DFT results

[SevenNet-l3i5+D3(BJ) (machine-learned potential)] Mg2Ga2O2Se3 (P-3m1): elastic constant C44 = 6.62 GPa, Poisson's ratio (Hill average) = 0.324
[PET-OMat-S (machine-learned potential)] TiTa₆Nb₂ (P3̄m1): elastic constant C44 = 30.70 GPa, Poisson's ratio (Hill average) = 0.421, longitudinal speed of sound in a polycrystal = 3.929 km/s, transverse speed of sound in a polycrystal = 1.452 km/s, elastic Debye temperature = 186.8 K
[MACE-MPA-0 (machine-learned potential)] Zr₂Au₂C (R3̄m), lattice parameters set to Ti₂Au₂C values: elastic constant C44 = 90.22 GPa, Poisson's ratio (Hill average) = 0.408, longitudinal speed of sound in a polycrystal = 5.323 km/s, transverse speed of sound in a polycrystal = 2.098 km/s, elastic Debye temperature = 287.0 K
[EAM (force field)] Co₂PdFe₉ (P4/mmm): elastic constant C44 = 115.8 GPa, Poisson's ratio (Hill average) = 0.322, longitudinal speed of sound in a polycrystal = 5.718 km/s, transverse speed of sound in a polycrystal = 2.928 km/s, elastic Debye temperature = 429.0 K
[MACE-MPA-0 (machine-learned potential)] FeNi6 (R-3m): elastic constant C44 = 76.89 GPa, Poisson's ratio (Hill average) = 0.306, longitudinal speed of sound in a polycrystal = 6.043 km/s, transverse speed of sound in a polycrystal = 3.193 km/s, elastic Debye temperature = 476.6 K
[PET-OMAD-S (machine-learned potential)] Cs₃Rb₂AuSbAs (R3m): elastic constant C44 = 5.30 GPa, Poisson's ratio (Hill average) = 0.287, longitudinal speed of sound in a polycrystal = 2.283 km/s, transverse speed of sound in a polycrystal = 1.247 km/s, elastic Debye temperature = 122.3 K
[MACE-MPA-0 (machine-learned potential)] MnAg₃Zn₄ (P4/mmm): elastic constant C44 = 47.88 GPa, Poisson's ratio (Hill average) = 0.344, longitudinal speed of sound in a polycrystal = 3.749 km/s, transverse speed of sound in a polycrystal = 1.829 km/s, elastic Debye temperature = 245.4 K
[PET-OMat-S (machine-learned potential)] ScIn₂Ga₂N₅ (R3m): elastic constant C44 = 47.02 GPa, Poisson's ratio (Hill average) = 0.304, longitudinal speed of sound in a polycrystal = 6.153 km/s, transverse speed of sound in a polycrystal = 3.266 km/s, elastic Debye temperature = 450.0 K